DFT results

6-layer stack of BN in Ab Ca Bc Ca Ab Bc stacking, stacking sequence read from the bottom up, capital letters denote anions by rev-vdW-DF2 with spin-orbit coupling (remark: not checked against measurements) => layer-projected weight of the valence band maximum (VBM) on layer 6 from the bottom 0.00 %, CBM at M vs. vacuum (top surface) -1.603 eV, layer-resolved CBM weight (layer 1, numbered bottom to top) 1 %, layer-resolved CBM weight (layer 2, numbered bottom to top) 2 %, layer-resolved CBM weight (layer 3, numbered bottom to top) 7 %, layer-resolved CBM weight (layer 4, numbered bottom to top) 20 %